compound; space group; method; width of the energy range where the principal components of Re ε differ in sign [eV]; average imaginary part of the interband relative permittivity (800–2500 nm)
Sc6Pd5; #65; r2SCAN; 0.00; 34
ordered SrPd2Sn0.5Si1.5; #115; r2SCAN; 0.00; 37
NiCu2Al3; #123; r2SCAN; 0.00; 23
YZn4; #63; r2SCAN; 0.00; 48
Sr2Au4Ge3Sb; #115; r2SCAN; 0.00; 34
Sc3Pd2Zn3; #189; r2SCAN; 0.00; 53
ScFeOs; #74; r2SCAN; 0.00; 39
CaRh2Ge; P63/mmc; r2SCAN; 0.00; 39
ScHfRhZn; #99; r2SCAN; 0.00; 22
Mg3PdSn; #51; r2SCAN; 0.00; 37
Pt2CuAu; #166; r2SCAN; 0.00; 37
Pt3RhSe8; #166; r2SCAN+rVV10; 0.00; 12